First-principles data

monoclinic CaGeS2 (Pm) / r²SCAN / calculated Eg 0.88 eV
Cs2PdS2 (Immm) / PBEsol / vt (polycrystal) 1.714 km s⁻¹ / Debye temperature from elastic wave velocities 188.0 K
monoclinic GaIn3As3Sb (Pm) / r²SCAN / wavenumber of the lowest-lying optical phonon at the Brillouin zone centre (negative if imaginary) 36.13 cm-1
hexagonal K3Sb / r2SCAN50 / calculated Eg 2.64 eV; vs measured: band gap = 1.1 eV (hexagonal, n-type photocathode)